DFT results

HSE predicts that Cr_C in silicon carbodiimide nitride (Si2CN4) (Aea2, #41) has a distance from the Cr atom to its nearest neighbour, N (charge -1) of 1.68 Å, a displacement of the Cr atom from the lattice site (charge -1) of 0.84 Å, a distance from the Cr atom to its nearest neighbour, N (charge -2) of 1.69 Å, a displacement of the Cr atom from the lattice site (charge -2) of 1.15 Å, a distance from the Cr atom to its nearest neighbour, N (charge -4) of 1.74 Å and a displacement of the Cr atom from the lattice site (charge -4) of 1.27 Å.